Zr13In3 [Amm2] | r2SCAN | ωp: 2.58 eV | rms electron group velocity at EF: 2.41 ×10⁵ m/s | λ × ρ0: 18.8 ×10⁻¹⁶ Ω m² | smallest intraband plasma frequency: 1.95 eV | plasma frequency along the direction where it is highest: 2.93 eV | electrical resistivity times electron mean free path (ρ·λ) for transport along the best axis: 15.0 ×10⁻¹⁶ Ω m²
In3TaTi4 [I4/mmm, #139] | r2SCAN | ωp: 1.81 eV | rms electron group velocity at EF: 2.35 ×10⁵ m/s | λ × ρ0: 36.4 ×10⁻¹⁶ Ω m² | smallest intraband plasma frequency: 1.51 eV | plasma frequency along the direction where it is highest: 1.94 eV | electrical resistivity times electron mean free path (ρ·λ) for transport along the best axis: 31.9 ×10⁻¹⁶ Ω m²